| Compound | Symmetry | System | Functional | Surface energy per unit area [J m-2] |
|---|---|---|---|---|
| hexagonal lanthanum hydroxide(11-20) surface | P6<sub>3</sub>/m, No. 176 | terminated by 2 H, with O and O beneath | r2SCAN | 0.45 |
| Zr8Si | I4/mmm | (101) surface, ending in half a plane of Zr2Si over 3 Zr | r2SCAN | 1.80 |
| ThSiSe(101) surface | I4/mmm, No. 139 | terminated by half a plane of Si, with Se beneath | r2SCAN | 1.13 |
| hafnium zirconium carbide Hf<sub>4</sub>ZrC<sub>4</sub> | I4/m, No. 87 | (101)-oriented surface, Hf-terminated, with C and Hf beneath | r2SCAN | 2.71 |
| intermetallic NdAuSn(10-10) surface | P6<sub>3</sub>mc, No. 186 | AuSn-terminated, with 2 Nd beneath | r2SCAN | 1.32 |
| potassium mercury selenide K<sub>6</sub>HgSe<sub>4</sub> | P6<sub>3</sub>mc, No. 186 | (10-10)-oriented surface, K-terminated, with 2 K beneath | r²SCAN+rVV10 | 0.31 |
| 1T-platinum disulfide(0001) surface | - | S-terminated, with Pt beneath | r²SCAN+rVV10 | 0.19 |
| L10 VPt(100) surface | - | terminated by half a plane of Pt, with V beneath | r2SCAN | 2.60 |
| iron tin nitride Fe<sub>7</sub>SnN<sub>2</sub> | P4/mmm, No. 123 | (101)-oriented surface, terminated by half a plane of FeSn, with Fe<sub>2</sub>N beneath | r2SCAN | 1.51 |
| uranium rhenium carbide UReC<sub>2</sub> | Pnma, No. 62 | (111)-oriented surface, terminated by C (out of UC), with U, Re, C, Re, U (out of UC) and 4 C beneath | r2SCAN | 2.03 |
| indium niobium oxide InNb<sub>2</sub>O<sub>6</sub> | C2/m, No. 12 | (10-1)-oriented surface, O-terminated, with O and NbO beneath | r2SCAN | 0.41 |
| NbCrP | Pnma | (210) surface, ending in P over Nb | r2SCAN | 1.84 |
| silver vanadium oxide AgV<sub>3</sub>O<sub>8</sub> | P2<sub>1</sub>/m, No. 11 | (100)-oriented surface, O-terminated, with O and VO beneath | r2SCAN | 0.39 |
| intermetallic Sc<sub>2</sub>In(11-20) surface | P6<sub>3</sub>/mmc, No. 194 | Sc<sub>2</sub>In-terminated, with Sc<sub>2</sub>In beneath | r2SCAN | 1.15 |
| strontium titanium oxide SrTi<sub>2</sub>O<sub>5</sub> | Cmcm, No. 63 | (001)-oriented surface, terminated by half a plane of SrO, with O beneath | r2SCAN | 0.75 |
| AgVOF4 | P21/c | (001) surface, ending in F over F | r2SCAN | 0.20 |
| pyrite copper ditelluride(110) surface | - | terminated by half a plane of Te, with CuTe, Te and CuTe beneath | r2SCAN | 0.28 |
| gallium aluminum sulfide GaAlS<sub>3</sub> | Cc, No. 9 | (010)-oriented surface, terminated by GaS (out of GaAlS<sub>3</sub>), with AlS<sub>2</sub> (out of GaAlS<sub>3</sub>) and GaAlS<sub>3</sub> beneath | r2SCAN | 0.58 |
| Ni2GeSi | P21/m | (001) surface, ending in Ge over Ni | r2SCAN | 1.43 |
| silver gallium telluride (AgGaTe<sub>2</sub>) | P-4m2, No. 115 | (001)-oriented surface, terminated by half a plane of Ag, with Te beneath | r²SCAN+rVV10 | 0.39 |
| tantalum niobium boride TaNb<sub>2</sub>B<sub>6</sub> | P6/mmm, No. 191 | (10-10)-oriented surface, terminated by half a plane of TaNb<sub>2</sub>, with 3 B beneath | r2SCAN | 2.72 |
| intermetallic Sr<sub>3</sub>Pd<sub>3</sub>Zn(010) surface | Cmcm, No. 63 | terminated by 2 Sr, with Pd beneath | r2SCAN | 0.64 |
| lanthanum iron silicide LaFe<sub>2</sub>Si<sub>2</sub> | I4/mmm, No. 139 | (103)-oriented surface, Fe-terminated, with Si beneath | r2SCAN | 1.28 |
| intermetallic Ca<sub>2</sub>YAu<sub>3</sub>(130) surface | Cmmm, No. 65 | terminated by half a plane of Au, with Au and Ca<sub>2</sub>Y beneath | r2SCAN | 0.99 |
| beryllium selenide (BeSe) | P4<sub>2</sub>/mnm, No. 136 | (001)-oriented surface, BeSe-terminated, with BeSe beneath | r2SCAN | 0.49 |
| chromium vanadium molybdenum oxide CrVMoO<sub>7</sub> | P-1, No. 2 | (011)-oriented surface, O-terminated, with O, V and O beneath | r²SCAN+U | 0.69 |
| intermetallic Pt<sub>2</sub>CuAl(001) surface | P4/mmm, No. 123 | terminated by half a plane of CuAl, with 2 Pt beneath | r2SCAN | 2.07 |
| Al2WO6 | P-31m | (11-20) surface, ending in 3 O over Al2W | r2SCAN | 1.47 |
| intermetallic CaPdSn<sub>2</sub>(100) surface | Cmcm, No. 63 | CaPdSn<sub>2</sub>-terminated, with CaPdSn<sub>2</sub> beneath | r2SCAN | 0.86 |
| Cu<sub>2</sub>MnAl Heusler alloy(100) surface | Fm-3m, No. 225 | terminated by half a plane of Cu, with MnAl beneath | r2SCAN | 1.94 |
| AuRuF6 | R-3 | (11-20) surface, ending in F over F | r2SCAN | 0.17 |
| barium calcium silicide Ba<sub>3</sub>CaSi<sub>2</sub> | Ibam, No. 72 | (010)-oriented surface, Ba-terminated, with Si beneath | r2SCAN | 0.52 |